DFT results

| crystal | case | method | remark | result |
|---|---|---|---|---|
| cubic Y2O3 | Y-site Hf, Y site surrounded by 6 O atoms averaging 2.28 Å away, m_tot(q = 0) = 1 μB, m_tot(q = -1) = 0 μB, q = 0 not in its ground-state configuration | HISS | a lower electronic state was found; such values missed their lab check | reorganization energy in charge state 0, from the optimized geometry of charge state -1 1.33 eV; Huang–Rhys S of the final charge state 0 after a vertical transition at the geometry of charge state -1 45; ħω_eff, charge state q = 0, along the 0/-1 configuration coordinate 25 meV; reorganization energy in charge state -1, from the optimized geometry of charge state 0 1.01 eV; Huang–Rhys S of the final charge state -1 after a vertical transition at the geometry of charge state 0 41; ħω_eff, charge state q = -1, along the 0/-1 configuration coordinate 20 meV |
| aqueous cleavage of the Si-O bond of Si(OH)3-OAl(OH)3⁻ (a cluster model of a silicate of Al) by F⁻ | associative attack at 1 molar etchant, with 3 more water molecules included explicitly | r²SCAN-D4/SMD//B3LYP-D4 | this method missed its lab check; continuum solvation is poor at so high a charge; includes the metal's uptake of water; the metal may hold too few waters; forms with a further bridge, which can be much lower, were left out | Gibbs energy change from the separated reactants to the first intermediate (adduct) at 25 °C 52.0 kJ/mol; Gibbs free energy of the second transition state (H transfer) relative to the separated reactants at 25 °C 73.8 kJ/mol; free energy of intermediate 2 (an adduct) with respect to the isolated reactants at 25 °C 62.1 kJ/mol; Gibbs free energy change from the isolated reactants to transition state 3 (silicon–oxygen bond scission) at 25 °C 80.0 kJ/mol |
| vacuum-separated ZrO2 (001) slab containing 6 cation planes and constructed from the non-centrosymmetric orthorhombic structure (space group Pca2_1) | polar c axis, 1×2 cell, 2 OH⁻ on the P+ face and 2 H⁺ on the P− face, 2 Gd_Zr + 1 V_O per 53 Å² cell, Gd in the outermost cation layer of the P− face | r²SCAN+rVV10 | not checked against measurements; includes a lasting rearrangement of the host; sensitive to the arrangement of H | Δ[E_vac(+P face) − E_vac(−P face)] on doping -0.82 eV |
| wurtzite AlN | Be–Mg defect pair (Be_Al–Mg_Al), charge 0, spin 1, about C1 symmetry, nucleus: N with 1 Be at 1.70 Å, 2 Al at 1.92 to 1.95 Å and 1 Mg at 2.21 Å, 3.22 Å from the atom with the most spin | HSE06 hybrid DFT | - | p-orbital spin population in the atom's PAW sphere 0.484 electrons |